DFT results

HSE06 on r²SCAN geometries predicts that a Ga atom (bonded to 4 O; 2.35 Å from the defect) at interstitial H (charge -1; as a hydroxyl; nearest metals Ga at 2.4 Å, Ga at 2.6 Å, Ga at 2.6 Å, Zn at 2.7 Å and Zn at 2.8 Å) in amorphous In-Ga-Zn oxide (In:Ga:Zn = 1:1:4) (remark: such values missed their lab check; a learned potential made the glass; it may ionize in a larger cell; metals trap two of the electrons, and in HSE06 such forms are almost never as stable as charge +1; includes a lasting rearrangement of the glass) has a ⁷¹Ga quadrupole coupling constant (C_Q) of -9.0 MHz.